Q: What does PBEsol give for intergranular nitrogen diffusion along the Σ3(112)[1-10] symmetrical tilt boundary in fcc iridium (remark: the same calculation in r2SCAN missed its lab check)?
A: The segregation energy relative to the most stable site in bulk Ir (negative = favourable) is -0.83 eV.